We ran r2SCAN+rVV10 on Rb3Sc3PaS8 (R-3m, #166) and found that its other spins edge below the valence band top is 2.14 eV and its other spins edge above the conduction band bottom is 0.08 eV.
When Sr2RhAuC (P4/mmm, #123) is calculated with r2SCAN, the states at the Fermi level is 0.31 per eV per atom.
We ran r2SCAN on SnWO4 (P2/c, #13) and found that its energy above hull is 47 meV/atom, its cohesive energy is 5.74 eV/atom, its density is 6.49 g/cm³ and its formation energy with spin-orbit coupling is -1.963 eV/atom. In experiments on SnWO4 (phase not stated), the formation enthalpy is -1163 kJ/mol, or -2.009 eV/atom (298 K).
We ran r2SCAN+rVV10 shifted to the HSE06 gap on C17H11N5O2 (P-1) and found that its refractive index at 589 nm (at 10° from a) is 1.59, its refractive index at 589 nm (at 36° from c) is 2.09 and its refractive index at 589 nm (at 50° from b) is 3.57.
When C6H2K2N2O4 (Pnma) is calculated with r2SCAN+rVV10, the electrons per atom (filled shells, N 2p) is 3.7, the band centre from the valence band top (filled shells, N 2p) is -3.82 eV, the electrons per atom (filled shells, H 1s) is 0.7 and the band centre from the valence band top (filled shells, H 1s) is -6.10 eV.
When FeSb4 (C2221, #20) is calculated with HSE06, the theoretical band gap is 0.8 eV.
When V6AlAs (Pm-3) is calculated with r2SCAN, the electrons per atom (filled shells, V 3d) is 4.0, the band centre from the Fermi level (filled shells, V 3d) is -1.44 eV, the electrons per atom (filled shells, Al 3p) is 2.6, the band centre from the Fermi level (filled shells, Al 3p) is -2.54 eV, the electrons per atom (filled shells, As 4s) is 1.5 and the band centre from the Fermi level (filled shells, As 4s) is -12.47 eV.
When MgCuAgAu (P4/nmm) is calculated with r2SCAN, the resistivity times mean free path along worst axis is 10.2 ×10⁻¹⁶ Ω m².
When MnPtHfO6 (P42nm, #102) is calculated with r2SCAN+U, the shear modulus is 93.9 GPa, the Young's modulus is 249 GPa, the Poisson ratio is 0.32, the density is 8.86 g/cm³, the hydrostatic bulk modulus is 235 GPa and the universal anisotropy index is 2.8.
We ran r2SCAN+rVV10 on (NH4)2Nd2(CO3)(C2O4)3·2H2O (P-1, #2) and found that its electron mass (along [01−1]) is 2.9 m_e and its electron mass (at 6° from [011]) is 10 m_e.
We ran r2SCAN on NaPbCuO4 (Imma, #74) and found that its electron density of states mass is 13 m_e, its effective density of conduction states at 300 K is 1.2e+21 per cm³, its distance to the next conduction band is 0.00 eV, its hole mass is 1.5 m_e, its hole density of states mass is 3.6 m_e and its effective density of valence states at 300 K is 1.7e+20 per cm³.
We ran r2SCAN on La2Sn (Pnma, #62) and found that its states at the Fermi level per eV per atom of its element (La 5d) is 0.84, its states at the Fermi level per eV per atom of its element (La 4f) is 0.073, its states at the Fermi level per eV per atom of its element (Sn 5s) is 0.011 and its states at the Fermi level per eV per atom of its element (Sn 5p) is 0.22.
When HfZrNi2Pd2In2 (P-4m2, #115) is calculated with r2SCAN, the field gradient Vzz (Hf) is 1.39 ×10²¹ V/m², the field gradient's asymmetry (Hf) is 0.00, the quadrupole coupling size (Hf) is 113 MHz, the highest NQR line (Hf) is 24.2 MHz, the field gradient Vzz (Zr) is -0.06 ×10²¹ V/m² and the field gradient's asymmetry (Zr) is 0.00.
We ran r2SCAN on RbK2AgF6 (P21/c, #14) and found that its electron density of states mass is 12 m_e, its effective density of conduction states at 300 K is 1e+21 per cm³, its distance to the next conduction band of its spin is 0.00 eV, its distance to the conduction bottom of the other spin is 4.28 eV, its hole mass is 8.4 m_e and its hole density of states mass is 10 m_e.
When Ti3TaSn2 (Cmmm, #65) is calculated with r2SCAN, the electrons per atom (filled shells, Ti 3d) is 3.0, the band centre from the Fermi level (filled shells, Ti 3d) is -1.54 eV, the electrons per atom (filled shells, Ta 5d) is 4.2, the band centre from the Fermi level (filled shells, Ta 5d) is -1.59 eV, the electrons per atom (filled shells, Sn 5s) is 1.3 and the band centre from the Fermi level (filled shells, Sn 5s) is -8.32 eV.
We ran r2SCAN on BaSr(CO3)2 (C2/c, #15) and found that its hole mass (along b) is 2.2 m_e, its hole mass (along [101]) is 2.4 m_e and its hole mass (at 14° from [10−1]) is 13 m_e.